{"compound": "Ag₂VO₂(PO₄)", "space_group": "C2/m", "system": "holes", "method": "r2SCAN + SOC", "remark": "The holes are so heavy that they may hop rather than move in bands, which the calculation assumes", "maximum power factor divided by relaxation time at 300 K [×10¹⁰ W/(m K² s)]": 7.0, "maximum power factor divided by relaxation time at 600 K [×10¹⁰ W/(m K² s)]": 9.0, "maximum power factor divided by relaxation time at 900 K [×10¹⁰ W/(m K² s)]": 9.5}